Calculations on CsRbGeBr2Cl2 (I4mm) with hybrid DFT (HSE06) (remark: doubtful: the cell and its end members may not have kept one structure) yield a mixing energy relative to CsRbGeBr$_{4}$ and CsRbGeCl$_{4}$ in the I4mm structure of 17.74 meV/atom.